Simulation summary

Calculations on Bi<sub>2</sub>PbSe<sub>4</sub> (space group No. 166) with HSE06 (remark: without spin-orbit coupling) yield a calculated energy band gap of 0.77 eV. Experiment gives it a band gap of 0.32 eV. Calculations on clinopyroxene MgCaSi<sub>2</sub>O<sub>6</sub> with HSE06 yield a calculated energy band gap of 7.01 eV. With HSE06, we obtain for Cu<sub>3</sub>PTe<sub>2</sub>S<sub>2</sub> (space group No. 31) a calculated energy band gap of 0.48 eV. Calculations on CdZnTeS (space group R3m) with HSE06+D3 yield a calculated energy band gap of 1.59 eV. Calculations on BiVO4 (space group Pnna) with r²SCAN+rVV10 yield a calculated energy band gap of 2.41 eV. With HSE06+D3, we obtain for defect chalcopyrite CdAl2Te4 (space group I-4) a calculated energy band gap of 2.46 eV. Calculations on Cd4TeSe3 (space group Pmm2) with HSE06 yield a calculated energy band gap of 1.28 eV. With r2SCAN, we obtain for ScCuBa<sub>2</sub>O<sub>4</sub> (space group No. 123) a calculated energy band gap of 2.38 eV. With HSE06, we obtain for Cu2MnAlSe4 (space group I-4) a calculated energy band gap of 0.00 eV. With DD-RSH-CAM with spin-orbit coupling, we obtain for wurtzite-stannite HgAg<sub>2</sub>GeS<sub>4</sub> a calculated energy band gap of 1.70 eV. With r2SCAN, we obtain for Nb3Re2C (space group P4132) a calculated energy band gap of 0.00 eV. With HSE06, we obtain for MgP2 (space group Pna21) a calculated energy band gap of 2.05 eV. Calculations on stannite SnMgCu<sub>2</sub>Se<sub>4</sub> with r²SCANh yield a calculated energy band gap of 0.90 eV. Calculations on Sc<sub>6</sub>SeS<sub>5</sub> (space group No. 12) with r2SCAN yield a calculated energy band gap of 0.00 eV. With QSGW, we obtain for InAl2As3 (space group Cc) a calculated energy band gap of 2.49 eV. Calculations on InCu<sub>2</sub>BSe<sub>4</sub> (space group No. 82) with DD-r²SCANH with spin-orbit coupling yield a calculated energy band gap of 1.58 eV. Calculations on ordered Ge<sub>0.5</sub>Si<sub>0.5</sub>O<sub>2</sub> (space group No. 82) with DD-RSH-CAM with spin-orbit coupling yield a calculated energy band gap of 10.08 eV. Calculations on Al<sub>3</sub>Ca<sub>2</sub>Ge (space group No. 8) with r2SCAN yield a calculated energy band gap of 0.00 eV. Calculations on Y<sub>4</sub>Sr<sub>3</sub>O<sub>9</sub> (space group No. 155) with HSE06 yield a calculated energy band gap of 4.95 eV. With HSE06, we obtain for MnAu2GeS4 (space group I-4) a calculated energy band gap of 1.20 eV. With HSE06, we obtain for Ca<sub>4</sub>SiO<sub>6</sub> (space group No. 167) a calculated energy band gap of 5.74 eV. Calculations on ZrSrNaSbO<sub>6</sub> (space group No. 216) with HSE06 yield a calculated energy band gap of 5.47 eV. With HSE06+D3, we obtain for PdNa<sub>2</sub>O<sub>2</sub> (space group No. 36) a calculated energy band gap of 3.53 eV. Calculations on K<sub>2</sub>GeH<sub>6</sub> (space group No. 225) with HSE06 with spin-orbit coupling yield a calculated energy band gap of 1.93 eV.